Computed values

At the MACE-MPA-0 (machine-learned potential) level, rutile GeO2 (P42/mnm, No. 136) ((001)-plane biaxial strain: +2.4%) shows an energy relative to the unstrained cell of 10.02 meV/atom and a mean in-plane stress, positive in tension of 6.396 GPa.

According to PBE, ordered PbHf0.5Zr0.5O3 (R3m, No. 160) (external pressure of 1.5 GPa) has an electron effective mass of 0.36 m_e.

According to PBE, Zr4MnAs (P4/mcc) has a lattice constant a of 6.501 Å and a lattice constant c of 5.618 Å.

At the SevenNet-0 (machine-learned potential) level, ordered Sc0.6In0.4N (I4/mmm, No. 139) (+0.75% [001] uniaxial strain) shows a volume of 12.1 Å³/atom.

According to HSE06@PBE, PbCa3O4 (C2/m, No. 12) has a calculated band gap of 3.53 eV.

According to PBEsol, SrCaTi2O6 (Cmcm) (-2.25% biaxial strain in the (010) plane) has a lattice constant a of 7.517 Å, a lattice constant b of 7.880 Å, a lattice constant c of 7.544 Å, a density of 4.748 g/cm³, a mean distance to the nearest neighbour of 2.043 Å and a shortest distance from Ti to its first shell of neighbours of 1.925 Å.

At the rSCAN level, a two-dimensional structure of GeGaSbTe4 (both in-plane lattice constants changed by +2.4%) (remark: doubtful) shows an ionization potential of 5.41 eV.

According to r2SCAN, ThCu2 (P6/mmm, No. 191) (remark: without LO-TO splitting) has a highest zone-center phonon of 191 cm-1.

At the PBEsol level, CoNiO3 (R-3, No. 148) ((0001)-plane biaxial strain: -1.5%) shows a strain normal to the (0001) plane of 1.611 %.

According to PBEsol, Hf2VCo (P4/mmm, No. 123) has a volume of 15.9 Å³/atom.

According to r²SCAN+rVV10, WMo2ReSe8 (Pmm2, No. 25) ((010)-plane biaxial strain: +2%) has a density of states within about 0.4 eV of the Fermi level of 0.230 states/eV per atom.

According to LDA, Sb2S3 (R-3m, No. 166) has an elastic constant C44 of 36.28 GPa and a Poisson's ratio (Hill average) of 0.231.